Calculated properties

PBEsol+DMFT predicts that LiSr₂RuO₆ [#225] has a largest lasting magnetic moment of any d shell in the paramagnetic regime of 0.428 μB and a largest unscreened (instantaneous) d-shell local moment of 1.744 μB.